## hexagonal GaN, (Mn_Ga–B_Ga) defect complex, charge 0, spin 2, about C1 symmetry, nucleus: Mn with 4 N at 1.98 to 2.00 Å, part of the defect and with the most spin
HSE06 results
remark: not checked against measurements
C_Q(⁵⁵Mn): -23.2 MHz
η_Q: 0.38

## HfZrO4 (Pc), Mn on Hf's site, polar orthorhombic phase, Hf and Zr in alternate (001) planes, charge -2, spin 5/2, about C1 symmetry, nucleus: Mn with 6 O at 2.09 to 2.34 Å, part of the defect and with the most spin
DD-PBE0 on HSE06 geometries results
remark: not checked against measurements; the sign means little, as η is near 1
C_Q(⁵⁵Mn): -24.0 MHz